Calculated properties

Task: estimate the LDA result for monoclinic (P21/c) Hf0.5Zr0.5O2 with Y on 6.25% of the cation sites and Ta on 6.25% of the cation sites (stress-free, one quasi-random Hf14Zr14Y2Ta2O64 cell).
Answer: mean static dielectric constant at fixed strain 18.9, lowest eigenvalue of the clamped static dielectric tensor 15.3, intermediate principal static κ at fixed strain 19.7 and highest principal static relative permittivity at constant strain 21.6

Q: What does PBEsol on rescaled r2SCAN geometries give for a free-standing 1.79 nm thick (100) film of Al [Fm-3m] (9 atomic layers, 300 K, current along [001]) (remark: not checked against measurements)?
A: The ballistic conductance per width G/W at -0.2 eV relative to the Fermi level is 32.1 G₀/nm, the ballistic conductance per width G/W at -0.1 eV relative to the Fermi level is 32.6 G₀/nm, the ballistic conductance per width G/W at +0.1 eV relative to the Fermi level is 34.8 G₀/nm and the ballistic conductance per width G/W at +0.2 eV relative to the Fermi level is 35.6 G₀/nm.

Task: estimate the r2SCAN+rVV10//rev-vdW-DF2 result for the reaction Ru(C6H6)(tmm)(g) + 4 O2(g) → Ru(s) + C6H6(g) + 4 CO2(g) + 3 H2(g) (tmm: trimethylenemethane) (remark: this method missed its lab check, putting depositions too far uphill).
Answer: reaction energy (electronic) -16.93 eV, ΔG at 200 °C with each gas at 1 bar -19.00 eV, ΔG at 300 °C with each gas at 1 bar -19.34 eV and ΔG at 400 °C with each gas at 1 bar -19.69 eV

Q: What does r2SCAN+rVV10 give for rutile TiO2 with 1 Sc for Ti and 1 V for Ti in 8 formula units (lowest arrangement found, stress-free, space group P1) (remark: not checked against measurements)?
A: The oxygen character of the valence-band-edge states is 0.98, the V contribution to the conduction band minimum is 0.68, the O contribution to the conduction band minimum is 0.15 and the Ti contribution to the conduction band minimum is 0.15.

Task: estimate the ωB97M-V/C-PCM//B3LYP-D4 result for the aqueous cleavage of the B-O bond of [B(OH)3-OSiH3]⁻ (a cluster model of borosilicate glass) by water (helped by H3PO4) (dissociative reaction path, 1 M etchant, 3 added explicit waters) (remark: this method missed its lab check).
Answer: effective activation Gibbs energy at 25 °C (maximum rise above the lowest preceding minimum, reactants included) 46.7 kJ mol⁻¹ and log10 k (Eyring, per bond, k in s⁻¹, 25 °C, 1 M etchant) 4.6

Task: estimate the ωB97X-D3(BJ) result for the transition state of the gas-phase reaction MoH2Cp2 + HOSiH2OSiH2OH → MoH(OSiH2OSiH2OH)Cp2 + H2 (singlet path; path: proton relay through the neighboring OH; second reactant: a molecular model of a pair of neighbouring silanols; surface modeled: silica).
Answer: imaginary frequency magnitude 599 cm⁻¹, additional inter-reactant Mo–O bond distance 2.86 Å, Mayer bond order (MBO) of the additional Mo–O bond linking the reactants 0.19, additional inter-reactant Mo–H bond distance 2.37 Å, Mayer bond order (MBO) of the additional Mo–H bond linking the reactants 0.17 and net charge of the first reactant fragment from Hirshfeld population analysis 0.63 e

Q: What does PBE0-D3(BJ)/SMD//B3LYP-D4 give for the aqueous cleavage of the B-O bond of [B(OH)F2-OSiH3]⁻ (a cluster model of borosilicate glass) by water (3 further explicit waters, in pure water, an alternative to the lowest path found, dissociative path) (remark: this method missed its lab check; rough, as a constrained structure stands in for a saddle)?
A: The effective activation Gibbs energy at 25 °C (maximum rise above the lowest preceding minimum, reactants included) is 103.3 kJ mol⁻¹.

Q: What does B2GP-PLYP-D3(BJ)//ωB97X-D3(BJ) give for HfCl3⁺ formation from gas-phase HfFCl3 (e⁻ + HfFCl3 → HfCl3⁺ + F + 2e⁻) (remark: not checked against measurements)?
A: The thermochemical threshold at 0 K is 14.61 eV.

Q: What does transition-state theory on HSE06-D3(BJ)//r2SCAN+rVV10 give for the reaction Mo(CO)5* + H2 → Mo(CO)5(H2) (which leaves the surface) on a-SiO2 slab with 4.1 OH per nm² following Mo(CO)6 → Mo(CO)5(ads) + CO(g) (1.45 nm² surface unit cell, gas-phase pressure of 10 Pa) (remark: not checked against measurements; one patch of a glass that a learned potential made; the slab has a lower form)?
A: The Arrhenius activation energy for reaction from the adsorbed state (250 °C) is 0.40 eV, the log10 of the first-order rate constant for reaction of the adsorbed species, in s⁻¹, at 250 °C is 6.8, the decadic logarithm of the reverse reaction rate constant, k in s⁻¹, at 250 °C is 10.0, the −kB d ln k_des/d(1/T) of the gaseous product at 250 °C is 0.86 eV, the log10 of the rate coefficient for desorption of the gaseous product in s⁻¹ at 250 °C is 9.8 and the log10 of the probability of reaction per gas-surface collision at 250 °C is -4.8.

Task: estimate the B2GP-PLYP-D3(BJ)//ωB97X-D3(BJ) result for the gas-phase dissociative ionization e⁻ + Zn(OH)(Me-amd) → Zn(Me-amd) + OH⁺ + 2 e⁻ (Me-amd: N,N'-dimethylacetamidinato) (remark: not checked against measurements).
Answer: thermochemical threshold at 0 K 17.18 eV

Task: estimate the HSE06 result for sodium substituting for yttrium in YAl3N4 [Cm] (atomically ordered alloy) (remark: this charge state isn't settled).
Answer: distance between Na and its nearest neighbor N in the -1 charge state 2.16 Å, off-centre displacement of the Na atom at charge -1 0.17 Å, distance between Na and its nearest neighbor N in the -2 charge state 2.16 Å and off-centre displacement of the Na atom at charge -2 0.05 Å

Q: What does DD-PBE0 on HSE06 geometries give for carbon substituting for oxygen complexed with the oxygen vacancy in HZO [Pc] (polar orthorhombic phase, Hf and Zr in alternate (001) planes, charge +3, spin 1/2, on the O site with 1 Hf and 2 Zr at a mean 2.11 Å and the O site with 2 Hf and 1 Zr at a mean 2.11 Å, about C1 symmetry, nucleus: O with 1 C at 1.40 Å, 1 Hf at 2.17 Å and 2 Zr at 2.21 to 2.28 Å, 1.4 Å from the atom with the most spin)?
A: The isotropic part of the ¹⁷O hyperfine tensor is -8.30 MHz, the anisotropic ¹⁷O hyperfine coupling constant b (A∥ = a + 2b) is -15.9 MHz, the electric quadrupole interaction constant eQV_zz/h of O-17 is -6.32 MHz and the Voronoi spin population of the atom is 0.096 electrons.

Q: What does r²SCAN give for amorphous Ta4N5 with one Ta atom replaced by Pt (site-averaged) (remark: not checked against measurements; a learned potential made the glass; some hops don't start from their lowest state; some hops differ from the host atom's; sites were chosen for an easy hop of the host's atom)?
A: The impurity–vacancy binding energy with a neighboring V_Ta (positive values mean attraction) is -0.29 eV.

Q: What does HSE06 on r2SCAN geometries give for an H atom (neighbours Ga at 1.68 Å (which has 4 O), Ga at 2.00 Å (4 O); nearest O at 2.48 and 2.52 Å) at an O vacancy holding one H (charge 0; as H on metal; the missing O was bonded to 3 Ga; nearest metals Ga at 1.8 Å, Ga at 2.0 Å, Ga at 2.6 Å, Ga at 2.7 Å and Ga at 3.0 Å) in amorphous form of Ga2O3 (remark: not checked against measurements; a learned potential made the glass; it may ionize in a larger cell; this form is never the stable one in HSE06)?
A: The ¹H a_iso is 9.5 MHz, the principal value of A(¹H) with the smallest magnitude is 7.7 MHz, the ¹H HFCC (intermediate-magnitude principal component) is 8.7 MHz and the ¹H hyperfine coupling tensor principal component (largest in magnitude) is 12.0 MHz.

Q: What does rev-vdW-DF2 give for CHCHCHCHCH* → CHCHCHCHC* + H* on Rh(111) (remark: not checked against measurements)?
A: The ΔE_rxn (species adsorbed separately) is -0.25 eV.

Q: What does DD-RSH-CAM give for antimony substituting for aluminum in rhombohedral aluminum fluoride (remark: the host's gap may be too wide)?
A: The (2+/0) transition level above the valence band is 7.64 eV, the (2+/0) transition level below the conduction band is 7.88 eV, the (0/2-) transition level above the valence band is 12.36 eV, the (0/2-) transition level below the conduction band is 3.15 eV, the (2-/3-) triple acceptor level above the valence band is 13.81 eV and the (2-/3-) triple acceptor level below the conduction band is 1.71 eV.

Task: estimate the ωB97M-V//ωB97X-D3(BJ) result for the gas-phase dissociative ionization e⁻ + InCl2(NEt2) → InCl(NEt2)⁺ + Cl + 2 e⁻ (remark: not checked against measurements).
Answer: thermochemical threshold at 0 K 10.62 eV

Q: What does B3LYP-D4/C-PCM with no outer waters give for [Cd(NH2OH)(H2O)5]²⁺ in aqueous solution (octahedral, singlet, ligand bound by 1 amine N, protonated at O on N; ligand, in any protonation state: hydroxylamine)?
A: The highest harmonic vibrational frequency is 3826 cm⁻¹.

Task: estimate the LAK on r2SCAN geometries result for a Zn atom (neighbours O at 1.86, 1.88 and 2.00 Å; nearest metal Zn at 3.00 Å; 1.99 Å from the defect) at an O vacancy (charge +1; the missing O was bonded to 2 In and 2 Zn; nearest metals Zn at 2.0 Å, In at 2.1 Å, In at 2.3 Å, Zn at 2.5 Å and In at 3.2 Å) in amorphous indium gallium zinc oxide with an atomic ratio of In:Ga:Zn = 1:1:2 (remark: a learned potential made the glass; this form is never the stable one in HSE06).
Answer: s-orbital spin population in the atom's PAW sphere 0.007 electrons, p-electron spin moment of the atom within its PAW sphere 0.017 electrons and d-orbital spin population in the atom's PAW sphere 0.015 electrons

Q: What does HSE06 (relaxed in HSE06) give for interstitial H in amorphous In-Ga-Zn-O with an In:Ga:Zn atomic ratio of 1:3:2 (mean over samples) (remark: a learned potential made the glass; the activation energy is too high, to judge by measurements)?
A: The long-range migration barrier from the lowest-energy site, charge state +1 is 1.37 eV.

Task: estimate the rev-vdW-DF2 result for MoO2Cl2 on the clean Ti-terminated TiN(111) surface (molecularly adsorbed at 1.08 per nm²) (remark: partly dissociated, with a bond stretched by over 18%; at best metastable, as a reacted form is lower in r2SCAN+rVV10).
Answer: closest bonding distance of adsorbate Mo to surface Ti 2.46 Å

Task: estimate the r2SCAN+rVV10 result for a top In atom (originally bonded to 6 F) carrying 1 Cl (the surface has 1 F fewer) on (01-12) InF3 surface (A = 1.17 nm² per surface cell).
Answer: q_Bader(In) 2.16 e, Δz of the In atom (positive outward) 0.06 Å, minimum In-surface bond length 2.07 Å and CN of In to the surface (remaining bonds, excluding ligands) 5

Q: What does r2SCAN-D4//ωB97X-D3(BJ) give for the loss of Cl⁻ from Al(CF3)Cl on gas-phase electron attachment to leave neutral Al(CF3) (remark: not checked against measurements)?
A: The thermochemical threshold at 0 K is 0.20 eV.

Task: estimate the HSE06 result for an O vacancy in the near-interface region of SiO2 on polar-face GaN (amorphous SiO2 on GaN(000-1) (N face), interface no. 2, 2.7 Å from the interface into the SiO2, site with 2 Si nearest neighbours) (remark: one site in one model; a metastable level; this method missed its lab check).
Answer: +1/0 trap level above the GaN valence band edge 2.50 eV, thermodynamic transition level (+1/0), energy below the conduction band edge of GaN 0.71 eV, +1/0 trap level above the valence band edge of amorphous SiO2 3.54 eV and Ec − E(+1/0), amorphous SiO2 3.93 eV